Calculated properties

TiReC2 [P63/mmc] was studied in r²SCAN, where its net magnetization equals 0.00 Bohr magnetons per atom.
Within r²SCAN, KSrF3 [R3c] is found to have a volume of 19.4 A^3/atom.
Li2CaAl [Fm-3m] was studied in GGA-PBE, where its E_form equals -0.12 eV/atom.
Within r²SCAN, Ca2NiN2 [I4/mmm] is found to have an E_form of -0.85 eV/atom.